DFT results

We ran transition-state theory on ωB97M-V//r²SCAN+rVV10 on trimethylindium adsorbed on a full inhibitor layer of aniline (bound by aniline + OH* → C6H6N* + H2O; 4.2 per nm²), less one molecule per cell, on amorphous HfO2 with 6.7 OH per nm² (1.19 nm² cell, gas at 10 Pa) (remark: not checked against measurements; one patch of a glass that a learned potential made; with estimated vibrations) and found that its log10 of the equilibrium fractional coverage by the intact molecule, ignoring reactions (250 °C) is -4.7.